An O atom (bonded to 1 In, 1 Ga and 1 Zn; to 2 In and 1 Ga without the defect; 2.34 Å from the defect) at an O vacancy (charge +2; the missing O was bonded to 2 Ga and 2 Zn; nearest metals Zn at 1.8 Å, Zn at 2.5 Å, Ga at 2.5 Å, Ga at 2.6 Å and Zn at 3.5 Å) in low-density non-crystalline InGaZnO4 (mass density 5.24 g/cm³) was studied in DFT-r2SCAN (remark: not checked against measurements; a learned potential made the glass; includes a lasting rearrangement of the glass; without the cell's charged background, about 0.2 eV higher per unit of positive charge; with the core hole its sign may differ), where its O 1s BE shift (initial state only) vs. mean O BE of the defect-free film equals 0.05 eV and its O 1s binding energy shift in the initial-state approximation, relative to the same atom without the defect equals 0.08 eV.